Calculated properties

PdCdBi (F4̄3m) / phonons alone in PBEsol, at 300 K / electron mean free path λ (300 K): 12.3 nm